Calculations on iron niobium sulfide (FeNbS4) in P-6m2, #187 with rev-vdW-DF2 yield a density of states within about 0.2 eV of the Fermi level of 0.704 states/eV per atom, a spin polarisation near the Fermi level of -14.58 % and a largest spin moment on one atom of 1.393 μB.

With AM05, we obtain for lead tin titanium oxide (Pb2SnTiO6) in Amm2, #38 (remark: doubtful) a hole mass (harmonic mean over directions) of 0.652 m_e.

With PBE+U, we obtain for barium erbium vanadium oxide (Ba2ErVO6) in Fm-3m, #225 a lattice constant a of 8.294 Å.

With B3PW91, we obtain for HfSSe in P3m1, #156 ((0001) biaxial strain, ε = +0.5%) a calculated band gap of 1.9 eV.

With LDA, we obtain for intermetallic Ni2AgIn in P-6m2, #187 ((0001) biaxial strain, ε = +1.5%) a density of states within about 0.4 eV of the Fermi level of 0.735 states/eV per atom.

With PBE+D3(BJ), we obtain for AuAlTeSe in Pmm2, #25 a density of 7.537 g/cm³, a mean distance to the nearest neighbour of 2.651 Å, a lattice constant a of 4.049 Å, a lattice constant b of 4.111 Å, a lattice constant c of 5.698 Å and a mean distance from the Te site to its 4 nearest neighbours of 2.763 Å.

Calculations on zirconium niobium nitride (ZrNbN2) in P4/mmm, #123 (uniaxial [100] strain of +1.5%, laterally clamped) with PBE yield a mean distance to the nearest neighbour of 2.258 Å, a shortest distance from Nb to its first shell of neighbours of 2.258 Å and a longest distance from Nb to its first shell of neighbours of 2.268 Å.

With HSE06, we obtain for an ultrathin sheet of WSe2 (tungsten diselenide) a calculated smallest direct gap of 2.200 eV.

With PBE+D3(BJ), we obtain for BiSb3S6 in R3m an energy of formation of -0.4 eV/atom.

With PBEsol, we obtain for Li2NbPO6 in R3, #146 (remark: doubtful) a hole mass (harmonic mean over directions) of 2.886 m_e.

With PBE, we obtain for intermetallic CaLa2Ti in P-3m1, #164 an energy of formation of 0.3 eV/atom.

With r2SCAN, we obtain for γ-Si3N4 in Fd-3m (+0.75% biaxial strain in the (001) plane) an energy relative to the unstrained cell of 1.771 meV/atom and a mean in-plane stress, positive in tension of 4.527 GPa.